Calculated properties

crystal  space group  functional  result  experiment
Sc6HfB8N2Cl  R3m  DFT (r2SCAN)  crystallographic density Dx 4.96 g/cm³; formation energy with respect to competing phases 40 meV per atom; cohesive energy per atom 6.33 eV/atom; density of states at the Fermi energy 0.29 per eV per atom  -
titanium dioxide-II  -  r2SCAN+U  crystallographic density Dx 4.31 g/cm³; formation energy with respect to competing phases 6 meV per atom  density = 4.33 g/cm³ (columbite TiO2-II)